We ran harmonic transition-state theory on optB88-vdW//rev-vdW-DF2 on the reaction Ru(CH2CHCH2)2(cod)* → Ru(cyclo[CCH2CH2CHCHCH2CH2CH])(CH2CHCH2)2* + H* on Ru(0001) precovered with 10.1 H per nm² (1.59 nm² cell, cod: 1,5-cyclooctadiene) (remark: the same calculation in rev-vdW-DF2 missed its lab check on clean surfaces' barriers; the search may have missed a lower arrangement of the layer; any barrier to entering the layer is left out; may be too fast, as any rise to the separated fragments isn't counted) and found that its log10 of the probability of reaction per impinging gas molecule at 300 °C, provided the layer does not block it is -3.0. We ran r²SCAN on r²SCAN+rVV10 geometries on a C atom (bonded to 3 H and Al) of intact adsorbed AlMe2Cl on AlN(0001) slab with three F adatoms per four first-layer Al atoms (coverage 1.00 per nm²) (remark: the slab has an unscreened polarization field; at best metastable, as a reacted form is lower; a bond of the surface opens) and found that its initial-state Bader charge of C (no core hole) is -0.78 e, its Bader charge on C in the core-hole state, including the charge of the hole is -1.40 e and its number of electrons gained by the adsorbate on core-hole formation from Bader analysis, which overestimates the charge transfer is 0.11. We ran RPBE on grain-boundary diffusion of Bi along the Σ11 (113)[11̄0] symmetric tilt boundary of fcc Rh (remark: the same calculation in r2SCAN missed its lab check) and found that its E_seg relative to the most stable bulk Rh site (negative = bound) is -0.48 eV. When a defect pair of a Sc vacancy and a H interstitial in cubic Sc₂O₃ [Ia3̄] (charge 0, C1 symmetry, local vibrational mode: the highest of 4, mainly a stretch of O-H) is calculated with r²SCAN (remark: rough, as the stretch pulls hard on its neighbours), the harmonic wavenumber is 3454 cm-1, the harmonic wavenumber with deuterium substituted for the hydrogen atom of the defect is 2516 cm-1 and the harmonic wavenumber after ¹⁶O → ¹⁸O isotopic substitution of one oxygen atom 0.98 Å from the defect's hydrogen is 3443 cm-1.